[CCSD(T)//ωB97X-D3(BJ)] gas-phase negative ion formation via e⁻ + SnOBr2 → SnOBr⁻ + Br (remark: not checked against measurements): minimum energy thermochemically required for the reaction at 0 K = -1.01 eV
[CCSD(T)//ωB97X-D3(BJ)] gas-phase dissociative ionization e⁻ + MoOCl(OEt) → MoOCl⁺ + OEt + 2 e⁻ (remark: not checked against measurements; some of this molecule's thresholds have a large triples correction; a structure keeps a stray imaginary mode): minimum energy thermochemically required for the reaction at 0 K = 12.52 eV
[r2SCAN-D4//ωB97X-D3(BJ)] dipolar dissociation (DD) channel e⁻ + Ru(NH2)3 → [NH2]⁻ + [Ru(NH2)2]⁺ + e⁻ (gas phase) (remark: not checked against measurements): minimum energy thermochemically required for the reaction at 0 K = 10.02 eV
[r2SCAN-D4//ωB97X-D3(BJ)] the gas-phase dissociative electron attachment e⁻ + WOF2 → WOF + F⁻ (remark: not checked against measurements): minimum energy thermochemically required for the reaction at 0 K = 2.82 eV
[r2SCAN-D4//ωB97X-D3(BJ)] the gas-phase dissociative electron attachment e⁻ + Hf(SiCl3)Cl3 → Hf(SiCl3)Cl2 + Cl⁻ (remark: not checked against measurements): minimum energy thermochemically required for the reaction at 0 K = 1.90 eV
[r2SCAN-D4//ωB97X-D3(BJ)] gas-phase dissociative ionization e⁻ + SiF3(NHMe) → SiF2(NHMe)⁺ + F + 2 e⁻ (remark: not checked against measurements): minimum energy thermochemically required for the reaction at 0 K = 14.23 eV
[PBE0-D3(BJ)//ωB97X-D3(BJ)] the gas-phase dissociative electron attachment e⁻ + GeFBr2 → GeBr2 + F⁻ (remark: not checked against measurements): minimum energy thermochemically required for the reaction at 0 K = 0.01 eV
[CCSD(T)//ωB97X-D3(BJ)] the gas-phase dissociative electron attachment e⁻ + C2H5F → CH3CHF + H⁻, parent molecule: fluoroethane (remark: not checked against measurements): minimum energy thermochemically required for the reaction at 0 K = 3.49 eV
[CCSD(T)//ωB97X-D3(BJ)] gas-phase dissociative electron attachment e⁻ + SiH2(NMe3) → SiH2⁻ + NMe3 (remark: not checked against measurements): minimum energy thermochemically required for the reaction at 0 K = 0.35 eV
[B2GP-PLYP-D3(BJ)//ωB97X-D3(BJ)] dissociative ionization of gaseous CHClBr into CHBr + Cl⁺ + 2 e⁻ by electron impact (remark: not checked against measurements; a ground state's spin is unsure): minimum energy thermochemically required for the reaction at 0 K = 16.57 eV
[ωB97M-V//ωB97X-D3(BJ)] gas-phase dipolar dissociation e⁻ + Co(CO)(NO) → Co(NO)⁻ + CO⁺ + e⁻ (remark: not checked against measurements; spin-contaminated): minimum energy thermochemically required for the reaction at 0 K = 14.52 eV
[PBE0-D3(BJ)//ωB97X-D3(BJ)] gas-phase dissociative ionization e⁻ + SiH3(NsBu2) → SiH3 + NsBu2⁺ (rearranged) + 2 e⁻ (remark: not checked against measurements): minimum energy thermochemically required for the reaction at 0 K = 8.04 eV
[PBE0-D3(BJ)//ωB97X-D3(BJ)] ionizing electron–Ru(CO)3(PF3) collision producing Ru(CO)3 + PF3⁺ + 2e in the gas phase (remark: not checked against measurements): minimum energy thermochemically required for the reaction at 0 K = 12.93 eV
[ωB97M-V//ωB97X-D3(BJ)] gas-phase negative ion formation via e⁻ + HfH4 → HfH3⁻ + H (remark: not checked against measurements; a ground state's spin is unsure): minimum energy thermochemically required for the reaction at 0 K = 2.95 eV
[r2SCAN-D4//ωB97X-D3(BJ)] gas-phase dissociative electron attachment e⁻ + InCpMe2 → InMe2 + Cp⁻ (remark: not checked against measurements): minimum energy thermochemically required for the reaction at 0 K = 0.75 eV
[CCSD(T)//ωB97X-D3(BJ)] the gas-phase dissociative ionization e⁻ + BaH2 → BaH⁺ + H + 2 e⁻ (remark: not checked against measurements): minimum energy thermochemically required for the reaction at 0 K = 7.16 eV
[r2SCAN-D4//ωB97X-D3(BJ)] gas-phase ion-pair formation e⁻ + PdCpF → PdCp⁺ + F⁻ + e⁻ (remark: not checked against measurements; a ground state's spin is unsure): minimum energy thermochemically required for the reaction at 0 K = 7.57 eV
[r2SCAN-D4//ωB97X-D3(BJ)] gas-phase electron–TaClBr2 collision process yielding the TaBr2⁺ fragment ion, a neutral Cl atom and 2 free electrons (remark: not checked against measurements; a ground state's spin is unsure): minimum energy thermochemically required for the reaction at 0 K = 12.34 eV
[r2SCAN-D4//ωB97X-D3(BJ)] gas-phase ion-pair formation e⁻ + GeCl3(StBu) → GeCl3⁻ + StBu⁺ (rearranged) + e⁻ (remark: not checked against measurements): minimum energy thermochemically required for the reaction at 0 K = 5.45 eV
[ωB97M-V//ωB97X-D3(BJ)] gas-phase dissociative ionization e⁻ + VO(OiPr) → VO + OiPr⁺ (rearranged) + 2 e⁻ (remark: not checked against measurements): minimum energy thermochemically required for the reaction at 0 K = 9.65 eV
[r2SCAN-D4//ωB97X-D3(BJ)] dissociative ionization of gaseous CrOBr into CrO + Br⁺ + 2 e⁻ by electron impact (remark: not checked against measurements): minimum energy thermochemically required for the reaction at 0 K = 15.61 eV
[CCSD(T)//ωB97X-D3(BJ)] the gas-phase ion-pair formation e⁻ + RhI3 → RhI2⁺ (rearranged) + I⁻ + e⁻ (remark: not checked against measurements; some of this molecule's thresholds have a large triples correction; a ground state's spin is unsure): minimum energy thermochemically required for the reaction at 0 K = 7.56 eV
[CCSD(T)//ωB97X-D3(BJ)] the gas-phase dissociative ionization e⁻ + WOBr → WBr⁺ + O + 2 e⁻ (remark: not checked against measurements; some of this molecule's thresholds have a large triples correction): minimum energy thermochemically required for the reaction at 0 K = 15.39 eV
[r2SCAN-D4//ωB97X-D3(BJ)] gas-phase dissociative ionization e⁻ + MoCl2(NCMe)2 → MoCl2(NCMe) + MeCN⁺ + 2 e⁻, NCMe: acetonitrile (remark: not checked against measurements): minimum energy thermochemically required for the reaction at 0 K = 12.21 eV
[CCSD(T)//ωB97X-D3(BJ)] the gas-phase dissociative ionization e⁻ + SnMe2Br2 → SnMe2Br⁺ + Br + 2 e⁻ (remark: not checked against measurements): minimum energy thermochemically required for the reaction at 0 K = 10.40 eV
[ωB97M-V//ωB97X-D3(BJ)] gas-phase dissociative electron attachment e⁻ + HfCp → Hf + Cp⁻ (remark: not checked against measurements; an atom's spin-orbit lowering may be too small): minimum energy thermochemically required for the reaction at 0 K = 2.42 eV
[PBE0-D3(BJ)//ωB97X-D3(BJ)] gas-phase negative ion formation via e⁻ + NiH2 → NiH + H⁻ (remark: not checked against measurements; a ground state's spin is unsure): minimum energy thermochemically required for the reaction at 0 K = 1.37 eV
[PBE0-D3(BJ)//ωB97X-D3(BJ)] gas-phase dissociative electron attachment e⁻ + ZnEt2(OH2) → ZnEt(OH2)⁻ (as loosely held pieces) + C2H5 (remark: not checked against measurements): minimum energy thermochemically required for the reaction at 0 K = 1.66 eV
[PBE0-D3(BJ)//ωB97X-D3(BJ)] gas-phase negative ion formation via e⁻ + BFCl → BCl⁻ + F (remark: not checked against measurements): minimum energy thermochemically required for the reaction at 0 K = 5.46 eV
[r2SCAN-D4//ωB97X-D3(BJ)] gas-phase dissociative electron attachment e⁻ + Ge(allyl)2 → Ge(allyl) + allyl⁻ (remark: not checked against measurements): minimum energy thermochemically required for the reaction at 0 K = 1.44 eV
[PBE0-D3(BJ)//ωB97X-D3(BJ)] gas-phase negative ion formation via e⁻ + PbF4 → PbF3 + F⁻ (remark: not checked against measurements): minimum energy thermochemically required for the reaction at 0 K = -0.35 eV
[r2SCAN-D4//ωB97X-D3(BJ)] the gas-phase dissociative electron attachment e⁻ + HNiPr2 → (CH3)2CHNHCH(CH2)CH3⁻ + H, parent molecule: diisopropylamine (remark: not checked against measurements): minimum energy thermochemically required for the reaction at 0 K = 3.88 eV